First-principles data

r2SCAN+SOC run on zirconium diphosphate (space group Pa-3, no. 205), electron carriers finished: highest power factor over relaxation time (300 K) = 11 ×10¹⁰ W/(m K² s), highest power factor over relaxation time (600 K) = 20 ×10¹⁰ W/(m K² s), highest power factor over relaxation time (900 K) = 21 ×10¹⁰ W/(m K² s)
HSE06+SOC run on Cu2CdSiSeS3 (space group Cm, no. 8), electron carriers finished: Seebeck coefficient at 600 K (doping 1e+18 per cm³) = -385 μV/K, Seebeck coefficient at 600 K (doping 1e+19 per cm³) = -197 μV/K, Seebeck coefficient at 600 K (doping 1e+20 per cm³) = -65 μV/K
r2SCAN+SOC run on Ga4SnO8 (space group C2/m, no. 12), p-type carriers finished: highest power factor over relaxation time (300 K) = 11 ×10¹⁰ W/(m K² s), highest power factor over relaxation time (600 K) = 15 ×10¹⁰ W/(m K² s), highest power factor over relaxation time (900 K) = 18 ×10¹⁰ W/(m K² s)
HSE06+SOC run on SrZnOSe (space group P6_3mc, no. 186), electron carriers finished: Seebeck coefficient at 600 K (doping 1e+18 per cm³) = -395 μV/K, Seebeck coefficient at 600 K (doping 1e+19 per cm³) = -206 μV/K, Seebeck coefficient at 600 K (doping 1e+20 per cm³) = -70 μV/K
r2SCAN meta-GGA run on NiGe2 (space group Cmce) finished: resistivity rise at 300 K = 0.36 % per K, resistivity at 77 K = 2.7 μΩ cm, resistivity of 8nm wire along best of three axes at 300 K = 23 μΩ cm, current weighted mean free path at 300 K = 8.0 nm, Drude lifetime at 300 K = 10 fs, electronic thermal conductivity by Wiedemann Franz at 300 K = 43 W/(m K)
r2SCAN+rVV10 run on Ba6TeSe3S2 (space group C2/m, no. 12) finished: energy above hull = 25 meV/atom, cohesive energy = 4.85 eV/atom, density = 4.80 g/cm³, formation energy with spin-orbit coupling = -2.340 eV/atom
r2SCAN meta-GGA run on Pd3In7 (space group Im-3m) finished: rms displacement along one axis at 298 K (Pd) = 0.087 Å, rms displacement along one axis at 298 K (In) = 0.108 Å
r2SCAN meta-GGA run on Sc3As2Te (space group I4/mmm) finished: phonon energy below which half of the resistivity at 77 K lies = 17 meV
r2SCAN+rVV10 run on NbS2Br2 (space group C2/m, no. 12) finished: rms displacement along one axis at 0 K (Nb) = 0.036 Å, rms displacement along one axis at 0 K (S) = 0.054 Å, rms displacement along one axis at 0 K (Br) = 0.045 Å
r2SCAN meta-GGA run on GaAl2CrS6 (space group C2/c, no. 15) finished: mean on site force constant (Ga) = 104 N/m, mean on site force constant (Al) = 199 N/m, mean on site force constant (Cr) = 185 N/m, mean on site force constant (S) = 153 N/m
r2SCAN meta-GGA run on La5Ti2O12 (space group C2/m, no. 12) (remark: has imaginary modes; without LO-TO splitting) finished: highest zone-center phonon = 637 cm⁻¹
HSE06+SOC run on kawazulite (Bi2Te2Se), p-type carriers finished: highest power factor over relaxation time (300 K) = 18 ×10¹⁰ W/(m K² s), highest power factor over relaxation time (600 K) = 34 ×10¹⁰ W/(m K² s), highest power factor over relaxation time (900 K) = 55 ×10¹⁰ W/(m K² s)
r2SCAN meta-GGA run on MgTiSiO5 (space group Cc, no. 9) finished: mean on site force constant (Mg) = 145 N/m, mean on site force constant (Ti) = 360 N/m, mean on site force constant (Si) = 724 N/m, mean on site force constant (O) = 287 N/m
r2SCAN+rVV10 run on Y4GeTe4 (space group C2/m, no. 12), evaluated at temperature T = 300 K finished: lattice thermal conductivity = 4.6 W/(m K), isotopically pure lattice thermal conductivity = 4.7 W/(m K), lattice thermal conductivity in 100 nm grains = 2.8 W/(m K), lattice thermal diffusivity = 3.6 mm²/s, isochoric heat capacity = 1.29 MJ/(m³ K), heat capacity weighted anharmonic linewidth percent of frequency = 0.73
r2SCAN+SOC run on chalcopyrite cadmium tin phosphide (space group I-42d, no. 122) (remark: The undoped crystal's own electrons and holes change the coefficient by 10 μV/K or more up to 10¹⁸ per cm³ at 900 K, and the second set's often at heavier doping and lower temperature too. Those values hang on the gap, and on giving electrons and holes the same relaxation time. r2SCAN usually makes a gap too narrow. HSE06 gives these bands a gap of 1.24 eV) finished: undoped Seebeck coefficient (a, 600 K) = -462 μV/K, undoped Seebeck coefficient (a, 900 K) = -286 μV/K, undoped Seebeck coefficient (c, 600 K) = -459 μV/K, undoped Seebeck coefficient (c, 900 K) = -290 μV/K
r2SCAN+SOC run on CuScS2 (space group P3m1, no. 156) (remark: The undoped crystal's own electrons and holes change the coefficient by 10 μV/K or more up to 10¹⁸ per cm³ at 900 K, and the second set's often at heavier doping and lower temperature too. Those values hang on the gap, and on giving electrons and holes the same relaxation time. r2SCAN usually makes a gap too narrow. HSE06 gives these bands a gap of 1.89 eV) finished: undoped conductivity over relaxation time (600 K) = 0.00031 ×10¹⁸ per Ω m s, undoped conductivity over relaxation time (900 K) = 0.020 ×10¹⁸ per Ω m s